Computed values

Ag<sub>3</sub>Cd (Pm-3m) by GGA-PBEsol (remark: without LO-TO splitting) → highest zone-center phonon 163 cm-1
AlGa<sub>3</sub>InP<sub>5</sub> (R3m) by HISS+SOC → theoretical smallest direct gap 2.317 eV
α-SSn (Pnma), (100) plane strained biaxially by +1% by GGA-PBEsol (remark: doubtful: it relaxed to a cell whose proportions differ from the given one's by over 8%) → energy relative to the unstrained cell 1.255 meV/atom, mean in-plane stress, positive in tension 0.845 GPa
YAsV2O8 (I-4m2) by HSE06 → lowest optical phonon at the zone centre (negative if imaginary) -255.8 cm⁻¹
AlAsGaSb (Pmc2<sub>1</sub>), (100) plane strained biaxially by +1% by SCAN0 → theoretical band gap 1.59 eV
Ba<sub>4</sub>O<sub>12</sub>PbZr<sub>3</sub> (Im-3m), +1.6% axial strain in the [111] direction by r²SCAN (remark: without LO-TO splitting) → highest zone-center phonon 752 cm-1
Ru4TiO8 (C2/m) by r²SCAN → mean distance from the Ru site to its first shell of neighbours 2.003 Å
CuInY<sub>2</sub> (Fm-3m) by PET-OMat-S (machine-learned potential) → longitudinal speed of sound in a polycrystal 4.002 km/s, transverse speed of sound in a polycrystal 2.087 km/s, elastic Debye temperature 240.2 K